HSE06+rVV10 on r2SCAN+rVV10 geometries gives one Nb atom on free-standing monolayer 1H-MoS2 with Nb in place of one Mo (remark: the same calculation in r2SCAN+rVV10 missed its lab check; a lower state that displaces an atom of the sheet isn't counted) an E_b at the lowest-energy site, relative to the free atom (positive = bound) of 4.16 eV and an energy at the most stable site relative to an adatom on the pristine sheet of -1.47 eV.
r2SCAN+rVV10 predicts that a neutral Ge atom on In's site in InP(110) clean surface (1.47 nm² cell) has an average Ge-host bond distance d_avg (surface atomic layer) of 2.37 Å, a mean Ge–host bond length d_avg at a site in the second atomic layer of 2.37 Å, a mean Ge–host bond distance with Ge in the 3rd atomic layer of 2.40 Å, an average bond length between Ge and its host neighbors in the fourth atomic layer of 2.46 Å and a mean Ge-host bond distance (Ge in the 6th atomic layer) of 2.46 Å.
DD-RSH-CAM gives Re incorporated on the Dy sublattice in C-type Dy2O3 (on the 8a site with 6 O neighbours at a mean 2.28 Å) a spectral width of the emission at T = 300 K (e⁻ capture, initial q = +2) of 0.74 eV.
r2SCAN on r2SCAN+rVV10 geometries gives the reaction Si-O + H2 → Si-H + H-O of one molecule with one Si-O bond in Al2SiO5 in non-crystalline form (at one 1.61 Å bond picked as typical, with the attacked Si bonded to 4 O, and the leaving O to 2 Si at an angle of 144° to the bond) (remark: the same calculation in r2SCAN+rVV10 missed its lab check on reaction energies; a learned potential made the glass; the search is unsure in glasses with a metal) a ΔE_rxn (vs. free molecule + empty glass, negative = favourable) of 1.64 eV.
r2SCAN+rVV10 gives the band of the symmetric Si-C stretch of CH3 bonded to Mo and Si (one mode per cell) at the reacting site after the step SiHMe3 → SiMe3* + H* on clean Mo(110) (1.1 nm² cell) (remark: such values missed their lab check in r2SCAN+rVV10; the product may have lower forms) a harmonic vibrational wavenumber ν̃ of 593 cm⁻¹.
r2SCAN predicts that an In atom (neighbours O at 2.01, 2.03 and 2.14 Å; nearest metal Zn at 2.88 Å; 2.89 Å from the defect) with the most spin in its sphere at an O vacancy holding one H (charge 0; as H on metal; the missing O was bonded to 1 In and 2 Zn; nearest metals Zn at 1.6 Å, In at 2.1 Å, Zn at 2.3 Å, In at 2.9 Å and Zn at 3.4 Å) in amorphous In-Zn-O with In:Zn = 1:1 (remark: a learned potential made the glass; this form is never the stable one in HSE06) has a s-channel spin population in the atom's projector augmented-wave sphere of 0.088 electrons, a spin-up minus spin-down p occupancy of the atom's PAW sphere of 0.087 electrons and an atomic d spin population ρ_d within the PAW radius of 0.005 electrons.
optB86b-vdW on r2SCAN geometries predicts that Nb diffusion by exchange with a vacancy in cubic Mo3Si (Pm-3n) (on Mo's site, paired with a vacancy of Mo) (remark: not checked against measurements) has a vacancy–solute binding energy, positive for attraction of 0.10 eV.
HSE06 gives Si on Al's site next to Ti on Al's site in wurtzite AlN (P63mc) (charge 0, spin 1, about C1 symmetry, nucleus: Al with 4 N at 1.83 to 1.90 Å, 3.16 Å from the atom with the most spin) (remark: the isotropic part lacks core polarization) an isotropic ²⁷Al HFCC of 11.1 MHz and a ²⁷Al dipolar hyperfine coupling b (A_∥ = a_iso + 2b) of 0.83 MHz.
DD-r2SCAN predicts that a pair made of Ca incorporated on the Al sublattice and Cu in an interstitial position in α-Al2O3 (R-3c) (in its lowest form at each charge) (remark: not checked against measurements) has a relaxation volume ΔV_rel of the 0 charge state of 21.6 Å^3, a slope of the defect formation energy versus biaxial strain in the (001) plane (tensile positive) for charge state 0 of -632 meV/% and a dE_f/dε (uniaxial stress ∥ [100], tensile ε > 0, q = 0) of -223 meV/%.
ωB97X-D3(BJ) gives gaseous Pt(CH3)Br(CO)2 a dipole moment μ of 3.93 D.
r2SCAN+rVV10//rev-vdW-DF2 predicts that the dissociation of adsorbed SiH3CH3 into adsorbed SiH2CH3 and H on Ni/Si-terminated NiSi(010) (b < a < c setting) (remark: not checked against measurements; a bond is so stretched that an adsorbate may be little more than its pieces) has an energy change of the surface reaction, each species adsorbed on its own of -0.97 eV.
r2SCAN predicts that an O atom (bonded to 3 In and 1 Zn; 3.96 Å from the defect) at interstitial H (charge +1; as a hydroxyl; nearest metals In at 2.5 Å, Zn at 2.5 Å, Zn at 2.8 Å, In at 2.9 Å and In at 3.0 Å) in amorphous phase of In-Ga-Zn-O with 3:2:1 cation stoichiometry (remark: not checked against measurements; a learned potential made the glass; without the cell's charged background, about 0.2 eV higher per unit of positive charge; with the core hole its sign may differ) has an initial-state O 1s core-level shift (CLS) from the mean O binding energy in the defect-free film of 0.37 eV and a ΔE_B(O 1s, initial state) with respect to the same site in the defect-free cell of -0.21 eV.